Calculated properties

Compound & Space group & System & Functional & Result & experiment \\
\hline
Na3Mn2NiP3 & P4/nmm & transition: Néel & r²SCAN linear response & Curie-Weiss temperature by linear response -3071 K; magnon bandwidth by linear response 166 meV & - \\
ZnGaAsTe & Pmn2$_1$ & - & r²SCAN+rVV10 & volume 25.1 Å³ per atom & - \\
BeB$_2$O$_4$ & Cc & - & HSE06 & theoretical band gap 9.77 eV & - \\
PbV$_2$O$_6$ & C2/c & - & r²SCAN+rVV10 & volume 12.2 Å³ per atom & - \\
Mg$_4$P$_2$Te & Fd$\bar{3}$m & - & r²SCAN & volume 24.7 Å³ per atom & - \\
CoH & P63/mmc & - & r²SCAN & density 7.96 g/cm³; cohesive energy 3.42 eV/atom; states at Fermi level 0.59 per eV per atom & - \\
CuCl$_2$ & C2/c & - & r²SCAN+D4 & density 3.62 g/cm³ & CuCl2 (monoclinic, C2/m): density 3.4 g/cm³ (298 K) \\
TaPd$_6$Tl & P$\bar{6}$m2 & - & PBE & energy of formation -0.28 eV per atom & - \\
CaMnAsF & P4/nmm & - & r²SCAN & density 4.50 g/cm³; energy above competing phases -11 meV/atom; cohesive energy 4.44 eV/atom & - \\
Mo$_3$S$_4$ & Amm2 & - & r²SCAN & net moment 0.00 μB per atom & - \\
BaAg$_2$S$_2$ & P$\bar{3}$m1 & - & r²SCAN & net moment 0.00 μB per atom & - \\
Ba$_3$FeTe$_5$ & P$\bar{6}$2m & - & r²SCAN+rVV10 & energy of formation -1.39 eV per atom & - \\
KPb$_2$ReO$_6$ & P2$_1$/m & - & r²SCAN & theoretical least direct gap 1.42 eV & - \\
Li2LaPd2 & I4/mmm & - & r²SCAN+rVV10 & energy of formation -0.52 eV per atom & - \\
(C$_3$H$_3$N$_3$)$_2$(I$_2$) & P$\bar{1}$ & - & r²SCAN+D4 & energy of formation 0.08 eV per atom & - \\
NiHf2Te2 & P-3m1 & - & r²SCAN+rVV10 & volume 24.8 Å³ per atom & - \\
LuSBr & Pmmn & - & r²SCANh & volume 29.7 Å³ per atom & - \\
Co(OH)F & Pmn21 & - & r²SCAN & energy of formation -1.54 eV per atom & - \\
CrFeNi$_2$ & I4/mmm & - & r²SCAN & volume 11.4 Å³ per atom & - \\
ErAl$_3$O$_6$ & C2/c & - & PBE & energy of formation -3.13 eV per atom & - \\
Cs$_3$LaBr$_6$ & P2$_1$/c & - & r²SCAN+rVV10 & theoretical band gap 4.62 eV & - \\
Y2Be2SiO7 & P-421m & - & G₀W₀@r²SCAN, before the exciton & theoretical band gap by G0W0, before the exciton 8.01 eV & - \\
Li$_4$BaCaTe$_4$ & P2/m & - & HSEsol & energy of formation -1.46 eV per atom & - \\
BaCaY$_2$Te$_5$ & Cmcm & - & r²SCAN+rVV10 & net moment 0.00 μB per atom & - \\
YPtAs & F$\bar{4}$3m & - & r²SCAN & bulk modulus 111 GPa & - \\
LiGaSi & F-43m & - & r²SCAN & density 3.46 g/cm³; energy above competing phases 8 meV/atom; cohesive energy 3.27 eV/atom & - \\
LiMnO$_4$ & Cmcm & - & PBE & net moment 0.00 μB per atom & - \\
YbZn2Sb2 & P-3m1 & - & r²SCAN+rVV10 & density 7.40 g/cm³; energy above competing phases -24 meV/atom; cohesive energy 2.77 eV/atom; states at Fermi level 0.23 per eV per atom & - \\
GaTi$_4$S$_8$ & F$\bar{4}$3m & - & PBE & energy of formation -1.27 eV per atom & - \\
Sr$_3$CdTa$_8$O$_{24}$ & P$\bar{3}$1m & - & HSE06 & theoretical least direct gap 5.58 eV; theoretical band gap with spin-orbit coupling 5.55 eV; density 7.22 g/cm³; energy above competing phases 19 meV/atom & - \\
Hg2PtI6 & P-1 & - & vdW-DF3-opt2 & density 7.36 g/cm³; energy above competing phases 64 meV/atom & - \\
Ba$_2$MgB$_6$O$_{12}$ & R$\bar{3}$ & - & G0W0 with the Bethe-Salpeter equation (from r²SCAN) & energy of the lowest direct exciton by G0W0 and the Bethe-Salpeter equation 7.54 eV; theoretical binding energy of the exciton that the optical gap counts 1.37 eV & - \\